crystal; system; functional; length of the shortest iridium–iridium bond [Å]; d_max(Ir–Ir) [Å]; distance from surface Ir to the bonded Nb atom of the adsorbate [Å]
bare Ir(111); "surface Ir atom (bonded to 9 Ir, and to Nb of the adsorbate; level with the adsorbate-free surface's top heavy atom) beside intact adsorbed NbCl5, coverage 0.98 per nm²"; r²SCAN+rVV10; 2.68; 2.82; 2.48